Computed values

Ti(OiPr)4 adsorbed on fluorinated α-Al2O3(0001), with 15.3 bridging F per nm², coverage 0.73 per nm², intact by rev-vdW-DF2//r2SCAN+rVV10 (remark: not checked against measurements) -> binding energy to the surface (negative if bound) -0.70 eV